Relaxed structures from a DFT study of Sc on Al's site in Al2SbAs (P-4m2)

They can include metastable forms and reference structures, such as a clean host or a free molecule. Learned potentials proposed many of the starting structures, and made any amorphous part.

A periodic cell (Al23As12Sb12Sc), relaxed in r2SCAN+rVV10:
48
Lattice="-4.1789 -8.3578 -5.9181 4.1789 -8.3578 5.9181 -8.3578 4.1789 5.9181" pbc="T T T"
As -6.481 -6.274 -2.894
Al -2.107 -12.527 -1.625
Al -6.319 -8.37 -1.581
Al -2.038 -8.364 -1.565
Al -6.323 -4.173 -1.587
Al -2.042 -4.163 -1.564
Sb -4.182 -8.348 -0.034
Sb -8.38 -4.161 0.027
Sb -4.184 -4.184 -0.035
Al -0.01 -10.479 1.593
Al -4.19 -10.444 1.56
Al -8.35 -6.262 1.597
Al -4.174 -6.264 1.568
Al 0.001 -6.266 1.595
Al -8.266 -2.074 1.604
Al -4.148 -2.095 1.57
Al 0.022 -2.051 1.595
Sc -0.001 -14.619 1.761
As -6.265 -10.45 2.938
As -2.11 -10.46 2.941
As -6.25 -6.262 2.945
As -2.093 -6.268 2.944
As -2.074 -2.082 2.946
As 2.073 -10.467 2.951
As 2.08 -6.274 2.96
As -10.435 -6.247 2.96
As -6.199 -2.092 2.966
As -10.244 -2.083 3.051
Al -6.256 -12.541 4.294
Al -6.249 -8.355 4.289
Al -2.096 -8.365 4.292
Al 2.068 -8.374 4.293
Al -6.257 -4.184 4.318
Al -2.088 -4.174 4.299
Al -6.262 -0.001 4.323
Sb -8.356 -8.336 5.845
Sb -4.171 -8.362 5.904
Sb -0.013 -8.368 5.895
Sb -8.325 -4.194 5.949
Sb -4.168 -4.181 5.91
Sb -0.009 -4.185 5.902
Sb -8.328 0.019 5.952
Sb -4.197 -0.011 5.954
Al -4.213 -6.273 7.495
Al -0.103 -6.28 7.486
Al -4.193 -2.105 7.519
As -2.145 -6.279 8.871
Sb -4.183 -4.19 11.769

A periodic cell (Al23As12Sb12Sc, charge -2), relaxed in r2SCAN+rVV10 with forces of up to 0.19 eV/Å left:
48
Lattice="-4.1789 -8.3578 -5.9181 4.1789 -8.3578 5.9181 -8.3578 4.1789 5.9181" pbc="T T T"
Sc -4.188 -6.256 -4.029
As -6.526 -6.275 -2.841
Al -2.088 -12.524 -1.67
Al -6.299 -8.38 -1.583
Al -2.035 -8.362 -1.577
Al -6.305 -4.164 -1.592
Al -2.045 -4.153 -1.57
Sb 0.029 -8.392 0.047
Sb -4.169 -8.345 -0.021
Sb -8.391 -4.154 0.011
Sb -4.177 -4.182 -0.018
Sb 0.024 -4.137 0.049
Al 0 -10.541 1.566
Al -4.177 -10.448 1.566
Al -8.358 -6.255 1.59
Al -4.172 -6.263 1.589
Al 0.002 -6.265 1.58
Al -8.278 -2.075 1.601
Al -4.144 -2.094 1.589
Al 0.024 -1.994 1.575
As -6.264 -10.451 2.925
As -2.09 -10.462 2.939
As 2.072 -10.484 2.938
As -6.262 -6.254 2.945
As 2.071 -6.282 2.945
As -2.081 -6.27 2.951
As -10.439 -6.228 2.952
As -6.211 -2.089 2.969
As -2.061 -2.084 2.953
As -10.211 -2.076 3.094
Al -6.289 -12.537 4.283
Al -6.277 -8.357 4.274
Al -2.084 -8.371 4.281
Al 2.081 -8.387 4.26
Al -6.272 -4.18 4.317
Al -2.074 -4.176 4.292
Al -6.272 -0.001 4.323
Sb -8.369 -8.408 5.839
Sb -4.177 -8.366 5.886
Sb 0.001 -8.375 5.894
Sb -4.167 -4.179 5.899
Sb 0.016 -4.184 5.891
Sb -4.196 -0.011 5.949
Al -4.214 -6.277 7.487
Al -0.099 -6.28 7.482
Al -4.202 -2.104 7.518
As -2.148 -6.283 8.866
Sb -4.202 -4.12 11.772

A periodic cell (Al23As12Sb12Sc, charge -2, atomic moments summing to 0.7 μB), relaxed in r2SCAN+rVV10 with forces of up to 0.11 eV/Å left:
48
Lattice="-4.1789 -8.3578 -5.9181 4.1789 -8.3578 5.9181 -8.3578 4.1789 5.9181" pbc="T T T"
Sc -4.18 -6.254 -4.026
As -6.519 -6.275 -2.858
Al -2.069 -12.525 -1.634
Al -6.32 -8.379 -1.61
Al -2.02 -8.363 -1.569
Al -6.336 -4.162 -1.622
Al -2.03 -4.164 -1.567
Sb -4.189 -4.184 -0.053
Sb -4.179 -8.344 -0.048
Sb -8.39 -4.156 0.009
Sb 0.032 -4.154 0.051
Al -0.01 -10.521 1.574
Al -4.194 -10.446 1.554
Al -8.354 -6.255 1.596
Al -4.18 -6.262 1.562
Al -0.003 -6.268 1.597
Al -8.258 -2.078 1.599
Al -4.142 -2.094 1.562
Al 0.023 -2.019 1.577
As 2.068 -10.476 2.948
As -6.267 -10.449 2.936
As -2.11 -10.449 2.925
As -6.254 -6.254 2.943
As -2.101 -6.268 2.938
As -2.072 -2.095 2.94
As 2.075 -6.278 2.959
As -10.439 -6.24 2.958
As -6.192 -2.09 2.963
As -10.184 -2.083 3.094
Al -6.299 -12.539 4.295
Al -6.286 -8.351 4.285
Al -2.098 -8.367 4.27
Al 2.107 -8.382 4.289
Al -6.264 -4.178 4.318
Al -2.081 -4.178 4.281
Al -6.263 -0.002 4.325
Sb -8.367 -12.49 5.889
Sb -8.356 -8.393 5.869
Sb -4.18 -8.362 5.889
Sb -0.006 -8.369 5.878
Sb -4.165 -4.178 5.907
Sb 0.003 -4.187 5.889
Sb -8.32 -4.204 5.97
Sb -4.19 -0.014 5.952
Al -4.217 -6.275 7.499
Al -0.103 -6.282 7.488
Al -4.198 -2.102 7.529
As -2.152 -6.281 8.87

A periodic cell (Al23As12Sb12Sc, charge -1, atomic moments summing to 0.3 μB), relaxed in r2SCAN+rVV10 with forces of up to 0.10 eV/Å left:
48
Lattice="-4.1789 -8.3578 -5.9181 4.1789 -8.3578 5.9181 -8.3578 4.1789 5.9181" pbc="T T T"
Sc -4.182 -6.256 -4.05
As -6.523 -6.275 -2.865
Al -2.088 -12.525 -1.645
Al -6.311 -8.375 -1.586
Al -2.031 -8.364 -1.574
Al -6.316 -4.168 -1.595
Al -2.039 -4.158 -1.569
Sb 0.029 -8.387 0.043
Sb -4.174 -8.347 -0.033
Sb -8.385 -4.156 0.016
Sb -4.18 -4.182 -0.032
Sb 0.027 -4.148 0.045
Al -0.005 -10.524 1.568
Al -4.186 -10.445 1.559
Al -8.354 -6.257 1.593
Al -4.175 -6.263 1.574
Al 0.004 -6.267 1.584
Al -8.265 -2.073 1.599
Al -4.142 -2.094 1.574
Al 0.028 -2.012 1.574
As -6.265 -10.451 2.933
As -2.1 -10.46 2.933
As 2.067 -10.476 2.945
As -6.255 -6.256 2.946
As -2.087 -6.268 2.945
As -2.064 -2.083 2.944
As 2.075 -6.277 2.955
As -10.438 -6.238 2.956
As -6.199 -2.092 2.965
As -10.207 -2.08 3.08
Al -6.283 -12.539 4.294
Al -6.274 -8.356 4.286
Al -2.09 -8.368 4.284
Al 2.085 -8.38 4.278
Al -6.265 -4.18 4.321
Al -2.081 -4.174 4.293
Al -6.268 -0.003 4.325
Sb -8.364 -8.4 5.852
Sb -4.177 -8.362 5.89
Sb -0.004 -8.371 5.888
Sb -4.166 -4.181 5.906
Sb 0.004 -4.183 5.892
Sb -4.195 -0.012 5.952
Al -4.22 -6.277 7.493
Al -0.111 -6.28 7.479
Al -4.199 -2.105 7.52
As -2.152 -6.281 8.87
Sb -4.194 -4.129 11.781

A periodic cell (Al47As24Sb24Sc), relaxed in r2SCAN+rVV10:
96
Lattice="0 8.3578 11.8363 8.3578 -12.5367 0 8.3578 12.5367 0" pbc="T T T"
Sb 4.175 -4.171 0.008
Sb 8.355 -4.177 0.015
Sb 12.534 -4.172 0.009
Sb 4.183 0.005 0.002
Sb 8.354 0.008 0.014
Sb 12.525 0.004 0.002
Sb 4.185 4.182 0.002
Sb 8.354 4.187 0.001
Sb 12.524 4.182 0
Sb 8.354 8.37 0.008
Al 8.359 -6.284 1.587
Al 4.186 -2.082 1.599
Al 8.36 -2.085 1.604
Al 12.535 -2.083 1.599
Al 4.267 2.093 1.597
Al 8.359 2.099 1.599
Al 12.45 2.093 1.596
Al 4.184 6.27 1.595
Al 8.358 6.276 1.594
Al 12.534 6.271 1.593
Al 8.36 10.468 1.594
Sc 8.362 -10.443 1.777
As 6.266 -6.269 2.957
As 10.449 -6.271 2.959
As 6.27 -2.086 2.97
As 10.447 -2.087 2.969
As 2.288 2.095 3.049
As 6.309 2.092 2.977
As 10.405 2.092 2.977
As 14.427 2.093 3.045
As 6.27 6.272 2.963
As 10.444 6.272 2.961
As 6.265 10.457 2.964
As 10.452 10.458 2.963
Al 6.267 -4.182 4.325
Al 10.446 -4.182 4.325
Al 6.274 0 4.335
Al 10.44 -0.001 4.332
Al 6.274 4.185 4.328
Al 10.435 4.185 4.327
Al 14.581 4.198 4.35
Al 6.268 8.364 4.322
Al 10.443 8.364 4.322
Al 2.133 -0.008 4.356
Al 14.58 -0.009 4.355
Al 2.131 4.198 4.355
Sb 8.354 -8.357 5.902
Sb 8.355 -4.178 5.921
Sb 8.357 0 5.935
Sb 8.353 4.187 5.933
Sb 12.507 4.201 5.942
Sb 4.179 8.361 5.92
Sb 8.354 8.367 5.921
Sb 12.53 8.361 5.919
Sb 8.354 12.552 5.904
Sb 4.201 -0.007 5.957
Sb 12.509 -0.01 5.955
Sb 4.203 4.199 5.95
Al 8.357 -6.27 7.508
Al 8.36 -2.094 7.52
Al 4.178 2.099 7.522
Al 8.359 2.094 7.522
Al 12.542 2.1 7.516
Al 4.2 6.284 7.529
Al 8.359 6.279 7.518
Al 12.518 6.281 7.526
Al 4.174 10.436 7.528
Al 12.543 10.436 7.527
Al 8.358 10.46 7.505
Al 8.359 14.635 7.506
As 6.27 -2.097 8.884
As 10.446 -2.098 8.887
As 6.262 2.101 8.883
As 10.457 2.104 8.876
As 2.097 6.264 8.868
As 6.28 6.28 8.894
As 10.434 6.276 8.895
As 14.615 6.261 8.868
As 6.271 10.453 8.879
As 10.442 10.452 8.879
As 6.274 14.635 8.877
As 10.441 14.636 8.879
Al 6.25 0.005 10.228
Al 10.466 0.008 10.224
Al 2.088 4.185 10.246
Al 14.623 4.183 10.246
Al 2.098 8.345 10.233
Al 14.609 8.344 10.228
Al 6.276 8.367 10.247
Al 10.435 8.364 10.246
Al 6.269 12.545 10.237
Al 10.441 12.545 10.236
Al 6.268 4.185 10.252
Al 10.444 4.182 10.252
Sb 8.351 -4.183 11.789
Sb 8.36 0.008 11.781

A periodic cell (Al23As12Sb12Sc), relaxed in HSE06:
48
Lattice="-4.1789 -8.3578 -5.9181 4.1789 -8.3578 5.9181 -8.3578 4.1789 5.9181" pbc="T T T"
As -6.464 -6.273 -2.896
Al -2.102 -12.525 -1.623
Al -6.312 -8.371 -1.583
Al -2.039 -8.362 -1.562
Al -6.322 -4.17 -1.588
Al -2.046 -4.164 -1.564
Sb -4.181 -8.347 -0.029
Sb -8.38 -4.163 0.028
Sb -4.186 -4.186 -0.037
Sb 0.026 -4.159 0.038
Al -0.01 -10.484 1.588
Al -4.193 -10.445 1.56
Al -8.352 -6.265 1.598
Al -4.173 -6.262 1.567
Al 0.005 -6.268 1.595
Al -8.274 -2.075 1.605
Al -4.151 -2.098 1.568
Al 0.022 -2.048 1.591
Sc 0 -14.617 1.746
As -2.11 -10.457 2.937
As 2.07 -10.469 2.95
As -6.267 -10.45 2.942
As -6.249 -6.263 2.941
As -2.09 -6.269 2.942
As -2.075 -2.084 2.943
As 2.083 -6.274 2.966
As -10.438 -6.244 2.961
As -10.259 -2.083 3.047
As -6.204 -2.091 2.964
Al -6.258 -12.542 4.295
Al -6.249 -8.354 4.291
Al -2.098 -8.364 4.295
Al 2.07 -8.376 4.296
Al -6.256 -4.184 4.317
Al -2.093 -4.176 4.299
Al -6.263 0.001 4.324
Sb -8.354 -8.342 5.845
Sb -4.173 -8.361 5.91
Sb -0.012 -8.367 5.898
Sb -4.171 -4.18 5.914
Sb -0.009 -4.183 5.899
Sb -4.193 -0.011 5.95
Sb -8.324 -4.196 5.952
Al -4.212 -6.271 7.499
Al -0.092 -6.277 7.485
Al -4.194 -2.104 7.519
As -2.138 -6.278 8.867
Sb -4.183 -4.186 11.77

A periodic cell (Al23As12Sb12Sc, charge -1, net moment 1 μB), relaxed in HSE06:
48
Lattice="-4.1789 -8.3578 -5.9181 4.1789 -8.3578 5.9181 -8.3578 4.1789 5.9181" pbc="T T T"
Sc -4.177 -6.258 -4.05
As -6.508 -6.274 -2.863
Al -2.081 -12.524 -1.645
Al -6.305 -8.377 -1.588
Al -2.036 -8.363 -1.572
Al -6.316 -4.164 -1.594
Al -2.045 -4.159 -1.571
Sb 0.03 -8.387 0.045
Sb -4.176 -8.344 -0.027
Sb -8.387 -4.159 0.016
Sb -4.181 -4.183 -0.033
Sb 0.024 -4.144 0.048
Al -0.007 -10.532 1.56
Al -4.19 -10.447 1.559
Al -8.355 -6.259 1.593
Al -4.173 -6.259 1.573
Al 0.008 -6.267 1.585
Al -8.274 -2.075 1.597
Al -4.144 -2.096 1.573
Al 0.028 -2.002 1.568
As -6.269 -10.451 2.936
As -2.101 -10.457 2.929
As 2.061 -10.479 2.941
As -6.254 -6.257 2.942
As -2.085 -6.27 2.943
As -2.063 -2.086 2.94
As 2.078 -6.279 2.96
As -10.44 -6.235 2.954
As -6.204 -2.089 2.961
As -10.217 -2.081 3.08
Al -6.287 -12.54 4.297
Al -6.275 -8.355 4.288
Al -2.093 -8.368 4.289
Al 2.089 -8.384 4.28
Al -6.264 -4.18 4.318
Al -2.083 -4.175 4.295
Al -6.269 -0.001 4.326
Sb -8.374 -12.473 5.864
Sb -8.363 -8.414 5.851
Sb -4.18 -8.361 5.897
Sb 0 -8.371 5.889
Sb -4.169 -4.18 5.91
Sb 0.008 -4.186 5.891
Sb -4.191 -0.014 5.949
Al -4.221 -6.275 7.497
Al -0.099 -6.28 7.48
Al -4.2 -2.104 7.521
As -2.146 -6.282 8.864

A periodic cell (Al23As12Sb12Sc, charge -2), relaxed in HSE06 with forces of up to 0.11 eV/Å left:
48
Lattice="-4.1789 -8.3578 -5.9181 4.1789 -8.3578 5.9181 -8.3578 4.1789 5.9181" pbc="T T T"
Sc -4.186 -6.257 -4.045
As -6.504 -6.273 -2.846
Al -2.081 -12.523 -1.662
Al -6.293 -8.38 -1.586
Al -2.041 -8.362 -1.578
Al -6.303 -4.159 -1.593
Al -2.05 -4.152 -1.571
Sb 0.025 -8.393 0.05
Sb -4.169 -8.348 -0.017
Sb -8.389 -4.159 0.012
Sb -4.178 -4.179 -0.019
Sb 0.022 -4.137 0.053
Al -0.002 -10.551 1.556
Al -4.183 -10.449 1.569
Al -8.358 -6.259 1.593
Al -4.17 -6.261 1.583
Al 0.009 -6.266 1.585
Al -8.29 -2.077 1.599
Al -4.147 -2.093 1.588
Al 0.024 -1.984 1.568
As -6.271 -10.451 2.932
As -2.09 -10.457 2.933
As 2.065 -10.484 2.934
As -6.257 -6.253 2.941
As -2.081 -6.272 2.949
As -10.444 -6.229 2.949
As -2.06 -2.087 2.948
As 2.078 -6.282 2.956
As -6.219 -2.089 2.963
As -10.232 -2.076 3.087
Al -6.289 -12.538 4.288
Al -6.28 -8.356 4.277
Al -2.088 -8.37 4.29
Al 2.088 -8.389 4.266
Al -6.271 -4.179 4.317
Al -2.076 -4.178 4.294
Al -6.272 -0.001 4.321
Sb -8.367 -8.437 5.843
Sb -8.379 -12.453 5.856
Sb -4.185 -8.363 5.893
Sb 0.007 -8.373 5.893
Sb -4.168 -4.179 5.906
Sb 0.018 -4.184 5.893
Sb -4.192 -0.013 5.945
Al -4.215 -6.275 7.494
Al -0.087 -6.28 7.481
Al -4.203 -2.102 7.519
As -2.139 -6.282 8.861

A periodic cell (Al23As12Sb12Sc), relaxed in DD-RSH-CAM:
48
Lattice="-4.1789 -8.3578 -5.9181 4.1789 -8.3578 5.9181 -8.3578 4.1789 5.9181" pbc="T T T"
As -6.468 -6.272 -2.894
Al -2.103 -12.525 -1.624
Al -6.313 -8.372 -1.583
Al -2.039 -8.363 -1.562
Al -6.323 -4.169 -1.588
Al -2.045 -4.163 -1.564
Sb -4.182 -8.347 -0.029
Sb -8.38 -4.163 0.029
Sb -4.186 -4.186 -0.037
Sb 0.027 -4.16 0.039
Al -0.01 -10.484 1.589
Al -4.193 -10.444 1.561
Al -8.351 -6.265 1.599
Al -4.173 -6.262 1.568
Al 0.005 -6.268 1.596
Al -8.272 -2.074 1.605
Al -4.15 -2.099 1.568
Al 0.022 -2.048 1.592
Sc 0 -14.617 1.748
As -2.11 -10.456 2.937
As 2.069 -10.469 2.95
As -6.267 -10.449 2.942
As -6.249 -6.263 2.941
As -2.09 -6.269 2.942
As -2.075 -2.085 2.943
As 2.083 -6.275 2.966
As -10.438 -6.244 2.961
As -10.257 -2.083 3.048
As -6.202 -2.091 2.964
Al -6.257 -12.542 4.294
Al -6.248 -8.353 4.29
Al -2.098 -8.364 4.294
Al 2.069 -8.376 4.295
Al -6.256 -4.184 4.316
Al -2.093 -4.176 4.298
Al -6.263 0 4.323
Sb -8.353 -8.34 5.844
Sb -4.173 -8.36 5.91
Sb -0.012 -8.367 5.898
Sb -4.171 -4.18 5.914
Sb -0.009 -4.183 5.899
Sb -8.323 -4.196 5.953
Sb -4.193 -0.012 5.951
Al -4.213 -6.271 7.499
Al -0.094 -6.277 7.484
Al -4.194 -2.104 7.521
As -2.139 -6.279 8.867
Sb -4.182 -4.187 11.769

A periodic cell (Al23As12Sb12Sc, charge -1, net moment 1 μB), relaxed in DD-RSH-CAM:
48
Lattice="-4.1789 -8.3578 -5.9181 4.1789 -8.3578 5.9181 -8.3578 4.1789 5.9181" pbc="T T T"
Sc -4.179 -6.258 -4.073
As -6.501 -6.274 -2.868
Al -2.089 -12.525 -1.645
Al -6.307 -8.377 -1.586
Al -2.035 -8.363 -1.57
Al -6.318 -4.164 -1.592
Al -2.044 -4.159 -1.568
Sb -4.177 -8.343 -0.028
Sb -8.388 -4.159 0.019
Sb -4.183 -4.185 -0.033
Sb 0.028 -4.145 0.047
Al -0.005 -10.523 1.57
Al -4.191 -10.446 1.56
Al -8.353 -6.26 1.594
Al -4.174 -6.261 1.575
Al 0.007 -6.267 1.589
Al -8.275 -2.075 1.599
Al -4.146 -2.096 1.574
Al 0.029 -2.01 1.578
As -2.103 -10.458 2.931
As 2.067 -10.478 2.944
As -6.27 -10.45 2.935
As -6.254 -6.259 2.944
As -2.086 -6.27 2.944
As -2.065 -2.085 2.942
As 2.08 -6.279 2.959
As -10.436 -6.235 2.957
As -6.205 -2.09 2.961
As -10.227 -2.081 3.075
Al -6.279 -12.538 4.293
Al -6.267 -8.356 4.286
Al -2.093 -8.368 4.287
Al 2.081 -8.382 4.28
Al -6.262 -4.181 4.315
Al -2.084 -4.176 4.293
Al -6.267 -0.001 4.321
Sb -8.362 -8.401 5.849
Sb -4.177 -8.362 5.898
Sb -0.004 -8.37 5.893
Sb -4.169 -4.18 5.908
Sb 0.005 -4.185 5.894
Sb -4.194 -0.013 5.95
Sb -8.323 -4.207 5.962
Al -4.218 -6.274 7.495
Al -0.101 -6.279 7.481
Al -4.199 -2.104 7.519
As -2.147 -6.28 8.866
Sb -4.193 -4.128 11.779

A periodic cell (Al23As12Sb12Sc, charge -2), relaxed in DD-RSH-CAM with forces of up to 0.12 eV/Å left:
48
Lattice="-4.1789 -8.3578 -5.9181 4.1789 -8.3578 5.9181 -8.3578 4.1789 5.9181" pbc="T T T"
Sc -4.187 -6.257 -4.053
As -6.503 -6.273 -2.848
Al -2.085 -12.523 -1.663
Al -6.296 -8.381 -1.584
Al -2.04 -8.363 -1.576
Al -6.306 -4.158 -1.592
Al -2.049 -4.152 -1.569
Sb -4.17 -8.347 -0.019
Sb -8.391 -4.159 0.015
Sb -4.179 -4.18 -0.02
Sb 0.028 -8.392 0.05
Sb 0.025 -4.138 0.053
Al -0.002 -10.547 1.56
Al -4.184 -10.449 1.569
Al -8.357 -6.259 1.594
Al -4.171 -6.262 1.584
Al 0.008 -6.266 1.587
Al -8.289 -2.076 1.6
Al -4.147 -2.093 1.588
Al 0.024 -1.988 1.571
As -6.271 -10.451 2.932
As -2.091 -10.458 2.933
As 2.067 -10.484 2.936
As -6.257 -6.254 2.942
As -2.082 -6.272 2.95
As -10.442 -6.229 2.95
As -2.06 -2.086 2.948
As 2.078 -6.282 2.956
As -6.218 -2.09 2.963
As -10.234 -2.076 3.086
Al -6.285 -12.537 4.286
Al -6.276 -8.356 4.276
Al -2.088 -8.371 4.288
Al 2.084 -8.389 4.266
Al -6.27 -4.18 4.315
Al -2.076 -4.178 4.294
Al -6.271 -0.001 4.319
Sb -8.367 -8.432 5.843
Sb -8.378 -12.458 5.855
Sb -4.184 -8.364 5.893
Sb 0.005 -8.373 5.894
Sb -4.168 -4.179 5.905
Sb 0.017 -4.184 5.894
Sb -4.194 -0.013 5.947
Al -4.214 -6.275 7.493
Al -0.089 -6.279 7.481
Al -4.202 -2.103 7.519
As -2.14 -6.281 8.862
